First-principles data

compound & space group & system & theory & result \\
\hline
MgTi$_{2}$O$_{4}$ & Fd$\bar{3}$m, No. 227 & 5 GPa & r²SCAN & volume 10.6 Å³ per atom \\
ordered AlP$_{0.5}$As$_{0.5}$ & P$\bar{4}$m2, No. 115 & under +3.6% shear between [100] and [001] & PBE0 & computed bandgap 2.46 eV \\